| Compound | Space group | Method | Result |
|---|---|---|---|
| CaLaSn | I4/mmm | DFT (r2SCAN) | electric field gradient Vzz at Ca -1.46 ×10²¹ V/m²; calcium electric field gradient (EFG) asymmetry parameter 0.45; magnitude of e²qQ/h at the Ca site 1.44 MHz; Ca NQR frequency ν_NQR (highest line) 0.303 MHz; electric field gradient Vzz at La 3.76 ×10²¹ V/m²; lanthanum electric field gradient (EFG) asymmetry parameter 0.00 |
| SrScPd | P4/nmm | DFT (r2SCAN) | electric field gradient Vzz at Sr -0.38 ×10²¹ V/m²; strontium electric field gradient (EFG) asymmetry parameter 0.00; magnitude of e²qQ/h at the Sr site 2.77 MHz; Sr NQR frequency ν_NQR (highest line) 0.462 MHz; electric field gradient Vzz at Sc 1.76 ×10²¹ V/m²; scandium electric field gradient (EFG) asymmetry parameter 0.00 |